formula; symmetry; system; theory; remark; WF [eV]
Mo3S5Te; -; neutral vacancy on the Mo sublattice (V_Mo) (next to 5 S and 1 Te) in a sheet, periodic cell with 27 atoms; HSE06; doubtful; 5.03
LaZnGa3; -; (100) thin film, ~9 Å thick; AM05; -; 3.77
La2Pd2Ge; -; (100) film, about 11 Å thick (on the ordered crystal's own axes); r2SCAN; -; 2.64
L12 Mn3Sb; Pm-3m; (111) facet, 6.5 Å thin film; r2SCAN; -; 4.05
Sr2ZnPAs; -; (100) thin film, thickness t ≈ 14 Å (ordered-cell indices), Bi substitution at the outermost P sites; PBEsol+D3(BJ); -; 3.39
Fe4Pd3Ni; C2/m; (010) facet, 5.4 Å thin film; HSE06; -; 4.12
Nb5Ga3; I4/mcm; (101) surface, 11.3 Å film; r2SCAN; -; 4.01
ordered PtS0.75Se1.25; -; Bi dopant on a Pt site (Bi_Pt) (site 4 of 4) in a sheet, with 25% bismuth; vdW-DF2; doubtful; 5.44
PtSe4; P21/c; nanosheet, 1 monolayer; r2SCAN+D3(BJ); -; 5.04
PtNi2; -; (001) film, about 11 Å thick; r2SCAN; -; 5.27
Co2Pt3; I4/mmm; (110) facet, 3.8 Å thin film; r2SCAN; -; 5.27
PtPdTe3S; -; nanosheet; LDA; doubtful; 4.50
TaNi5; C2/m; (100) surface, 7.6 Å film; HSE06; -; 4.59
Pd2Ni; I4/mmm; (001) surface, 10.9 Å film; HSE06; doubtful: the cells may be in different spin or electronic states, so their differences needn't come from the stated change; 4.82
PtAg2Cu4; R3m; (11-20) facet, 5.4 Å thin film; HISS; -; 4.37
Ca2Au6Sb; P-3m1; (10-10) facet, 16.5 Å thin film; HISS; -; 3.84
Pu (plutonium); Fddd; (001) facet, 10.5 Å thin film; r2SCAN+SOC; -; 3.61
Sr2HfBiO6; P21/c; (010) facet, 6.0 Å thin film; HSE12+SOC; doubtful: this k-mesh is coarse for a metal; 5.20
SrCd2Ge2; I4/mmm; (100) surface, 4.5 Å film; PBEsol; -; 3.42
NbSe5; -; Te dopant on a Se site (Te_Se) (next to 1 Nb and 2 Se) in a sheet, on 1 of 30 sublattice sites; WC; doubtful; 4.30
Ti2VSn; -; (110) film, about 12 Å thick (on the ordered crystal's own axes); LDA; -; 4.36
Ta2RuPt; I4/mmm; (100) facet, 6.1 Å thin film; r2SCAN+D3(BJ)-ATM+SOC; -; 4.66
Sc2Te; -; (100) thin film, thickness of about 8 Å, with substitution of the outermost Sc by Al; PBEsol; -; 3.52
Mg2Pd2In3; C2/m; (100) facet, 9.1 Å thin film; r2SCAN; -; 3.95